DFT results

[r2SCAN+rVV10] Ru(0001) (clean surface), tricarbonyl(trimethylenemethane)ruthenium adsorbed on a full inhibitor layer of trimethoxy(propyl)silane (bound by Si(nPr)(OMe)3 → SiC6H15O3* + ½ H2; 1.9 per nm²), less one molecule per cell,, 1.57 nm² supercell: closest approach of the molecule's C to any surface Ru atom = 2.32 angstrom, precursor Ru height above the top non-hydrogen atom of the undisturbed layer = -1.1 angstrom, sum of the Bader net atomic charges over the adsorbed molecule = -0.32 e